Calculated properties

Ti [P63/mmc], Sn on Ti's site at the I2 stacking fault on (0001) / r²SCAN (remark: this method probably overstates the magnetism) / μ(Sn) at the nearest site to the fault plane: 0.00 Bohr magnetons
Al2Cu [I4/mcm, #140], Sn diffusion by exchange with a vacancy, on Al's site, paired with a vacancy of Al / r²SCAN / local magnetic moment on Sn in the transition state: 0.0 Bohr magnetons / V_rel (saddle point): 3.1 Å³ / minimum Sn-Cu distance at the transition state: 2.64 Å / minimum Sn-Al distance at the transition state: 2.76 Å